Simulation summary

| Crystal | Space group | Case | Method | RPBE ΔE_ads(*H) [eV] |
|---|---|---|---|---|
| Pd2Ta5Mo2N6 | R3m | (0001) surface | RPBE | 0.17 |
| NbGaGe(010) slab | Cmcm, #63 | - | RPBE | 0.00 |